Formula	Space group	System	Functional	Remark	Result
zinc-blende SiGe	F-43m	P on Si's site, an ordered alloy, charge +1, atom: Si with 4 Ge at 2.40 to 2.41 Å, 3.9 Å from the defect	PBEsol ΔSCF on r2SCAN geometries	such values missed their lab check; metastable, as the same atoms form a lower defect; one k-point can split like atoms by about 0.3 eV; the frozen core may make Si's shifts 10 to 20% too large	ΔE_B(Si 2p) relative to the perfect crystal 0.27 eV
Sc4Ir7Si6	Im-3m, #229	at the r2SCAN equilibrium geometry	HSE06 + Boltzmann transport with a constant mean free path	not checked against measurements	transverse ordinary magnetoresistance Δρ/ρ_0 (three-axis mean, B × mean free path = 100 T·nm) 0.40 %; transverse ordinary magnetoresistance Δρ/ρ_0 (three-axis mean, B × mean free path = 1000 T·nm) 19 %; relative resistivity change from orbital motion in a longitudinal magnetic field, averaged over three axes at Bℓ = 100 T nm 0.34 %; relative resistivity change from orbital motion in a longitudinal magnetic field, averaged over three axes at Bℓ = 1000 T nm 14 %